DFT results

PBE0 predicts that tetragonal Na<sub>2</sub>LiRhH<sub>4</sub> [I4/mmm] has a calculated band gap of 1.4 eV.